First-principles data

At the VASP (PBE) level, 0.7 µm of GaP, doped to 1e15 cm⁻³ (remark: an upper limit) shows a log10 of the tunneling current density at breakdown of -20 A/cm².